First-principles data

When the etch step Cl2(g) → Cl (held as an anion, near the surface but with no covalent bond to it) + Cl (on the site's own Si and its neighbour Si), with the surface's Si-Si (the named bond) parted (the first reaction of Cl2 near the Si-Si dimer bond of (*Si)2(*SiCl)SiCl; biaxially strained by -2%) on Si(100)-(2×1), with one Cl on each dimer atom (1.14 nm² cell) is calculated with HSE06-D3(BJ)//r²SCAN+rVV10 (remark: r2SCAN+rVV10 missed its lab check on barriers; another bond may react more easily), the Ea (from the adsorbed state) is 0.89 eV, the transition-state energy minus the sum of the isolated reactant energies is 0.71 eV, the reverse activation barrier is 0.55 eV and the overall barrier height (largest energy of any state relative to any preceding state) is 0.89 eV. We ran HSE06 (partly with r²SCAN force constants) + T-matrix and Boltzmann transport on Na replacing C in 4H-silicon carbide [P6₃mc] (4H, Na_C(h), off-center and interstitial-plus-vacancy-like, charge +2, 1 unpaired electron, [Na_C] = 1e20 cm⁻³, free-carrier scattering not included, direction-averaged value) (remark: the same calculation in r2SCAN missed its lab check on dopants that give free carriers; leaves out scattering by the defect's spin or reorientation; may not be converged in the phonon mesh; from a small supercell, whose images affect the defect strongly; rough, as a distortion around the defect is nearly unstable) and found that its κL (300 K, defect mass perturbation only) is 435 W/m·K. We ran r²SCAN on HSE06 geometries on Tc on Hf's site in monoclinic HfO2 [P21/c] (charge 0, spin 3/2, about C1 symmetry, nucleus: O with 1 Tc at 2.13 Å and 3 Hf at 2.15 to 2.27 Å, 2.13 Å from the atom with the most spin) (remark: in a test radical the isotropic part was over 25% off the all-electron value) and found that its ¹⁷O isotropic hyperfine coupling constant is -5.78 MHz and its anisotropic ¹⁷O hyperfine coupling constant b (A∥ = a + 2b) is 1.72 MHz. When the 13 O atoms (those within 4 Å of the defect) at an O vacancy (charge 0; the missing O was bonded to 2 In and 1 Ga; nearest metals In at 1.9 Å, In at 2.1 Å, Ga at 2.1 Å, In at 3.4 Å and In at 3.5 Å) in a-In-Ga-O (cation ratio In:Ga = 3:1) is calculated with DFT-r2SCAN (remark: not checked against measurements; a learned potential made the glass; it may ionize in a larger cell), the initial-state contribution to the mean oxygen 1s binding-energy shift from the same atoms in the absence of the defect is 0.08 eV. We ran DFT-r2SCAN on S hopping between interstitial positions in zinc-blende indium phosphide (path: the lowest for long-range travel, charge 0) (remark: this method missed its lab check) and found that its migration volume (positive if pressure raises the barrier) is 2.6 Å3, its minimum ∂Em/∂ε_biax over orientations, (001) plane, tensile strain positive is -37 meV/%, its strain derivative of the migration barrier for biaxial strain in the (001) plane (tensile positive), maximum over orientations is 43 meV/%, its (∂Em/∂ε)_min over orientations, uniaxial stress along [110], tension positive is -18 meV/% and its largest (most positive) strain coefficient of the migration energy among orientations, under uniaxial tension along [110] is 54 meV/%. We ran r²SCAN+rVV10 on antipolar orthorhombic (Pbca) Hf0.5Zr0.5O2 with Ho on 18.8% of the cation sites and compensating vacancies on 4.69% of the O sites (stress-free, one quasi-random Hf13Zr13Ho6O61 cell) (remark: not checked against measurements; the polar phase is strongly distorted; a more distorted form of the stress-free polar phase is lower; the antipolar phase is strongly distorted; a more distorted form of the stress-free antipolar phase is lower) and found that its energy relative to the polar orthorhombic Pca2_1 phase is -19.6 meV per formula unit. When Re replacing Mg in B1 magnesium oxide (charge +1, spin 1, about D4h symmetry, nucleus: Mg with 6 O at 2.06 to 2.15 Å, 3.02 Å from the atom with the most spin, mean of 8 alike) is calculated with PBEsol on HSE06 geometries, the net unpaired spin inside the atomic Voronoi polyhedron is 0.005 electrons. We ran DFT-r2SCAN on a free-standing 0.8 nm diameter [110] nanowire of Pt2Si [I4/mmm] (18 atoms per repeat, as Pt12Si6) and found that its N_broken/N_bulk for bonds no longer than 2.97 Å in the ideal cut is 28 % and its ratio of undercoordinated to total atoms Nuc/N_tot for the ideal bulk truncation is 83 %.